DFT results

Task: estimate the PBEsol result for RhPdH2 (P4/nmm).
Answer: magnetization M 0.00 μ_B/atom

Task: estimate the HSE06 result for Na2Ag3Sb5Te10 (C2/m).
Answer: computed smallest valence-to-conduction band separation at the same k-point 0.58 eV

Task: estimate the r2SCAN+rVV10 result for AlCdSSb (#160).
Answer: E_f -0.56 eV atom⁻¹

Q: What does r2SCAN give for orthorhombic NbO(PO4) (Pnma)?
A: The ρ_calc is 3.31 g/cm^3, the signed distance to the hull of all other phases (positive above) is -37 meV per atom and the cohesion energy is 6.12 eV atom⁻¹.